Computed values

AgIn3P2Se2 in #115 by r²SCAN+rVV10 and r²SCAN (remark: signs depend on the cell's orientation) => piezoelectric stress coefficient (e15) 0.18 C/m², piezoelectric stress coefficient (e31) 0.15 C/m²